Within DFT (r2SCAN), the (001) surface of Ta-Pd-Pt compound TaPd2Pt (I4/mmm, tetragonal) is found to have a surface formation energy of 2.08 J m-2.
Gd6BeI12 (gadolinium beryllium iodide) (R-3, rhombohedral) was studied in DFT (r2SCAN), where its largest atomic magnetic moment equals 7.07 μB, its saturation magnetisation μ_0M_s equals 0.00 T and its energetic preference for ferromagnetism over the lowest-lying alternative ordering equals -28 meV per magnetic atom.
Within r2SCAN+U, Mg4Ni6Ge2AsO16 (R-3m) is found to have a density of 5.28 g/cc, a decomposition energy ΔEd (compound minus competing phases) of 76 meV/atom and a density of states at the Fermi level of 0.19 per eV per atom.
Within r2SCAN+rVV10, for the best-conducting or the mean polarisation, Sr2LaO3 (strontium lanthanum oxide) (P-3m1, trigonal) is found to have a photon energy at which the interband ε2 reaches 1 for the best-conducting or the mean polarization of 0.88 eV and a ħω_p of the lowest plasmon (most conductive polarisation or polarisation average) of 2.10 eV.